DFT results

Compound & Case & Theory & Remark & ΔE$_{mix}$ vs. isostructural 2D ZrSnSe$_4$ and 2D HfSnSe$_4$ [meV per atom] \\
\hline
Sn$_2$ZrHfSe$_8$ & two-dimensional crystal & MS2 & doubtful: it includes the strain energy of another functional's geometry & 0.038 \\